We ran DFT-LDA on tetragonal Zn4Cu2Ag (space group I4/mmm, No. 139) and found that its N(E) within ~0.2 eV of E_F is 0.218 states/eV per atom.